DFT results

Crystal	Symmetry	Theory	ε∞ (r2SCAN)
KNbSe2	P63/mmc	DFT-r2SCAN	11.01